DFT results

r²SCAN+rVV10 predicts that a shorted FeCAP made of (001)-oriented Pca21 Hf0.5Zr0.5O2 and Ru(0001) electrodes (8 cation planes thick, ordered alloy, hcp Ru strained to fit the film, abrupt single-domain model, polarization counted from cubic fluorite, at the interface that the polarization points away from) (remark: not checked against measurements; the electrode is strained by up to 5.9%) has a surface density of contacts between the film's O and the electrode's Ru of 12.6 per nm², a closest O(film)···Ru(electrode) contact of 2.01 Å, an average O(film)–Ru(electrode) bond length of 2.13 Å, a surface density of contacts between the film's Zr and the electrode's Ru of 11.4 per nm², a closest Zr(film)···Ru(electrode) contact of 3.07 Å and an average Zr(film)–Ru(electrode) bond length of 3.46 Å. r²SCAN+rVV10 predicts that a shorted capacitor of tetragonal (P4mm) BaTiO3 (001) between RuO2-ended SrRuO3(001) electrodes (17 cation planes thick, ending in BaO, cubic perovskite SrRuO3 strained to fit the film, abrupt single-domain model, with Ca in place of all the outermost cations at its top interface, polarized toward the top interface, at the interface that the polarization points toward) (remark: not checked against measurements) has a surface density of contacts between the film's O and the electrode's Ru of 6.4 per nm², a closest O(film)···Ru(electrode) contact of 1.95 Å, an average O(film)–Ru(electrode) bond length of 1.95 Å, a surface density of contacts between the film's Ca and the electrode's O of 25.4 per nm², a closest Ca(film)···O(electrode) contact of 2.66 Å and an average Ca(film)–O(electrode) bond length of 2.66 Å.